compound & case & theory & remark & activation barrier (from the adsorbed state) [eV] & overall barrier (largest rise from any state to a later one) [eV] \\
\hline
SiO₂ (amorphous, free surface OH: 1.4 nm⁻²) & etch step (*O)2SiF2 + HF(g) → (*O)SiF3 + *OH (HF breaking the Si-O back bond, with a neighbouring group of the surface as the proton's relay; once the site has reacted with 1 HF), attack on the 1.60 Å bond of the Si with pre-reaction bonds to F (1.58, 1.58 Å) and O (1.59, 1.60 Å), in a cell of 1.45 nm² & r²SCAN+rVV10 & this method missed its lab check on barriers; in some methods the barrier is that of a needless saddle; one patch of a glass that a learned potential made; one site of one small amorphous model; other bonds change too; the surface is metastable, as it has a lower form & 1.41 & 1.41 \\